DFT results

## ZrTaIr6 in P4/mmm, neutral Zr antisite on the Ta site (Zr_Ta), simulation box of 32 atoms
r2SCAN+SOC results
electronic DOS in a window of about ±0.4 eV centered on the Fermi energy: 0.561 states/eV per atom

## hP12-tungsten diboride in P6_3/mmc, Ga-for-B substitution (Ga_B) (site 1 of 3), dopant: Ga, 12.5%
r2SCAN+SOC results
electronic DOS in a window of about ±0.4 eV centered on the Fermi energy: 0.354 states/eV per atom

## NaCu4S4 in P-3m1, Cl substituting for S (next to 3 Cu and 1 S), 25% Cl
DFT (LDA) results
electronic DOS in a window of about ±0.4 eV centered on the Fermi energy: 0.633 states/eV per atom

## ordered PtS0.2Se0.8Te in P3m1, neutral Cu interstitial (Cu_i), simulation box of 45 atoms
optB88-vdW results
electronic DOS in a window of about ±0.4 eV centered on the Fermi energy: 0.397 states/eV per atom

## Ca6Ag16N in Im-3m, neutral C interstitial (C_i), simulation box of 46 atoms
DFT-HSE06 results
electronic DOS in a window of about ±0.4 eV centered on the Fermi energy: 0.318 states/eV per atom

## UV2O6 in P-31m, Ga substituting for V, 1 in 6
LDA+U results
remark: doubtful
electronic DOS in a window of about ±0.4 eV centered on the Fermi energy: 0.441 states/eV per atom
spin polarisation of the electronic states near the Fermi level: 85.55 %

## Zr3PtNi2Zn3 in P31m, neutral Zn-on-Zr antisite, 27-atom cell
DFT-PBEsol results
electronic DOS in a window of about ±0.4 eV centered on the Fermi energy: 0.674 states/eV per atom

## Pt4Ni2GeSi2 in Pm, Sb-for-Si substitution (Sb_Si) (site 2 of 2), 1 of 8 replaced
v2-sregTM results
electronic DOS in a window of about ±0.4 eV centered on the Fermi energy: 0.257 states/eV per atom

## Zr5Ru6Al in C2/m, Hf-for-Zr substitution (Hf_Zr) (site 3 of 3), 1 of 10 replaced
DFT-HSE06 results
electronic DOS in a window of about ±0.4 eV centered on the Fermi energy: 0.194 states/eV per atom

## Ru2CoAgAl4 in R-3m, neutral Al vacancy (V_Al) (14-fold site), simulation box of 32 atoms
HSEsol results
electronic DOS in a window of about ±0.4 eV centered on the Fermi energy: 0.173 states/eV per atom

## h-TiAl2, Sb-for-Ti substitution (Sb_Ti), 1 of 12 replaced
vdW-DF results
electronic DOS in a window of about ±0.4 eV centered on the Fermi energy: 0.504 states/eV per atom

## Ta3V2N5 in P-6m2, neutral Ta vacancy (Vac_Ta) (site 1 of 2), simulation box of 40 atoms
DFT-PBEsol results
electronic DOS in a window of about ±0.4 eV centered on the Fermi energy: 0.233 states/eV per atom

## Co12Al11CdSi6 in P31m
HSE12s results
electronic DOS in a window of about ±0.4 eV centered on the Fermi energy: 0.452 states/eV per atom

## Y6As2SbBi3 in P-1, Ca substituting for Y (next to 3 As and 3 Bi), 1 in 18
r2SCAN+SOC results
electronic DOS in a window of about ±0.4 eV centered on the Fermi energy: 0.172 states/eV per atom

## BaAu2SnSb in I-4m2
DFT-PBEsol results
electronic DOS in a window of about ±0.4 eV centered on the Fermi energy: 0.402 states/eV per atom

## HfPd4In3 in I4/mmm, neutral In antisite on the Pd site (In_Pd), simulation box of 32 atoms
DFT-r2SCAN results
electronic DOS in a window of about ±0.4 eV centered on the Fermi energy: 0.326 states/eV per atom

## Ca3PdAg2 in P4/mmm, neutral Ca vacancy (V_Ca) (14-fold site), simulation box of 24 atoms
HISS results
remark: doubtful
electronic DOS in a window of about ±0.4 eV centered on the Fermi energy: 0.402 states/eV per atom

## Na2LiAu3 in P63/mmc, K substituting for Na, 1 in 12
DFT-r2SCAN results
electronic DOS in a window of about ±0.4 eV centered on the Fermi energy: 0.242 states/eV per atom

## TaNb2WCo12 in P3m1
BEEF-vdW results
electronic DOS in a window of about ±0.4 eV centered on the Fermi energy: 0.994 states/eV per atom

## Rh2MoO6 in P42/mnm
DFT-r2SCAN results
electronic DOS in a window of about ±0.4 eV centered on the Fermi energy: 0.333 states/eV per atom

## gold (Au) in Im-3m, Sc on a lattice site (Sc_Au), 1 of 32 replaced
r2SCAN+SOC results
electronic DOS in a window of about ±0.4 eV centered on the Fermi energy: 0.274 states/eV per atom

## Zr5Co2Ga in I4/mcm, Zn substituting for Ga, 1 in 4
r2SCAN+rVV10 results
electronic DOS in a window of about ±0.4 eV centered on the Fermi energy: 1.009 states/eV per atom

## Ba3Au2In7 in C2/m
HSE12s results
electronic DOS in a window of about ±0.4 eV centered on the Fermi energy: 0.404 states/eV per atom

## Ti3CoAl8 in P2/m
HISS results
electronic DOS in a window of about ±0.4 eV centered on the Fermi energy: 0.302 states/eV per atom

## Ru2GaB in P21/m, Zn substituting for Ga, 1 in 8
r2SCAN+SOC results
electronic DOS in a window of about ±0.4 eV centered on the Fermi energy: 0.382 states/eV per atom

## Nb2MoSe2Te4 in P3m1, S substituting for Se (site 1 of 2), 1 in 8
DFT-HSE06 results
remark: doubtful: the cells may differ in a second way, such as a distortion that only some of them made, so their differences needn't come from the stated change
electronic DOS in a window of about ±0.4 eV centered on the Fermi energy: 0.471 states/eV per atom

## La2Co4Ge3As in P4mm, neutral interstitial As (As_i), simulation box of 30 atoms
DFT (LDA) results
electronic DOS in a window of about ±0.4 eV centered on the Fermi energy: 0.726 states/eV per atom
spin polarisation of the electronic states near the Fermi level: -10.04 %
cell spin magnetic moment: 8.226 μ_B
maximum atom-resolved spin moment: 0.837 μ_B

## BaTi4O6 in P4/mmm, Mn-for-Ti substitution (Mn_Ti) (4-fold site), 1 of 12 replaced
N12 results
electronic DOS in a window of about ±0.4 eV centered on the Fermi energy: 0.427 states/eV per atom
spin polarisation of the electronic states near the Fermi level: -4.52 %
cell spin magnetic moment: 1.32 μ_B
maximum atom-resolved spin moment: 1.622 μ_B

## Y2Au in Pnma
HSE12 results
electronic DOS in a window of about ±0.4 eV centered on the Fermi energy: 0.571 states/eV per atom

## WGeSi in P4mm
DFT-PBEsol results
electronic DOS in a window of about ±0.4 eV centered on the Fermi energy: 0.203 states/eV per atom

## Sc4RuPd3 in P4/mmm, Fe-for-Ru substitution (Fe_Ru), 1 of 4 replaced
DFT-r2SCAN results
electronic DOS in a window of about ±0.4 eV centered on the Fermi energy: 0.501 states/eV per atom

## TaV3Te8 in P-6m2
MGGAC results
electronic DOS in a window of about ±0.4 eV centered on the Fermi energy: 0.438 states/eV per atom
spin polarisation of the electronic states near the Fermi level: 40.70 %
maximum atom-resolved spin moment: 1.469 μ_B